DFT results

1. low-density a-InGaZnO4 model with ρ = 5.53 g·cm⁻³, Zn atom (with a share of the trapped electrons; neighbours O at 1.97, 2.17 and 2.19 Å; nearest metal Zn at 2.43 Å; 3.58 Å from the defect) at interstitial H (charge -1; as a hydroxyl; nearest metals Zn at 2.6 Å, In at 2.8 Å, Ga at 2.9 Å, Ga at 2.9 Å and In at 3.1 Å): LAK on r2SCAN geometries (remark: such values missed their lab check; a learned potential made the glass; it may ionize in a larger cell; metals trap two of the electrons, and in HSE06 such forms are almost never as stable as charge +1) ⁶⁷Zn NMR quadrupolar coupling parameter C_Q -28.0 MHz, ηQ 0.22